Crystal	System	Method	Interatomic distance d_Al–O from the defect Al, averaged over 3 adjacent O atoms [Å]
zircon-type HfSiO4	Al–vacancy complex (Al_Si–Vac_O), Cs-symmetric defect, net charge 0	RPBE at r2SCAN's lattice	1.726